{"formula": "antiferroelectric PbZrO₃(001)/cubic GaSb(100)", "xc": "r2SCAN+rVV10 with HSE06 band edges", "valence band lineup (PbZrO₃ measured from GaSb) [eV]": -2.52, "conduction band lineup (PbZrO₃ measured from GaSb) [eV]": 0.395}
{"formula": "cubic InP(110)/cubic Y₂Ti₂O₇(110)", "xc": "r2SCAN+rVV10 with HSE06 band edges", "valence band lineup (InP measured from Y₂Ti₂O₇) [eV]": 2.89, "conduction band lineup (InP measured from Y₂Ti₂O₇) [eV]": -0.228}
{"formula": "orthorhombic AlInN₂(110) [wurtzite (10-10)]/tetragonal Ba₂HfS₄(110)", "xc": "r2SCAN+rVV10 with HSE06 band edges", "valence band lineup (AlInN₂ measured from Ba₂HfS₄) [eV]": 0.0189, "conduction band lineup (AlInN₂ measured from Ba₂HfS₄) [eV]": 0.911}
{"formula": "orthorhombic La₃TaO₇(110)/B3 BeTe(111)A, coincidence cell 3", "xc": "r2SCAN+rVV10 with HSE06 band edges", "valence band lineup (La₃TaO₇ measured from BeTe) [eV]": -2.95, "conduction band lineup (La₃TaO₇ measured from BeTe) [eV]": -0.410}